Computed values

Crystal  Symmetry  Theory  γ_surf [J m⁻²]
(1-11)-oriented Ga3In28BO48 surface  #2  r2SCAN meta-GGA  0.90
(10-1)-oriented VMnBiO5 surface  #2  r2SCAN+U  0.57
(10-14)-oriented NdRbS2 surface  #166  r2SCAN+rVV10  0.50
(101)-oriented tetragonal silicon disulfide surface  -  r2SCAN+rVV10  0.89
(10-12)-oriented Tm4Li3Te8 surface  #164  r2SCAN+rVV10  0.53
(51-1)-oriented Au2Pd8Te surface  #12  r2SCAN meta-GGA  1.20
(10-10)-oriented Na4O6 surface  #9  r2SCAN meta-GGA  0.42
(102)-oriented SnLaO surface  #129  r2SCAN+rVV10  0.89